Simulation summary

rhombohedral CuGaInO4 in R3m by rVV10 => DOS within ~0.2 eV of EF 0.334 states/eV per atom, spin polarisation in the vicinity of the Fermi level -94.73 %, largest local spin magnetic moment μ_spin 0.626 μ_B
monoclinic MoSe2 in C2/m, in the MoTe2 lattice by SCAN => DOS within ~0.2 eV of EF 0.402 states/eV per atom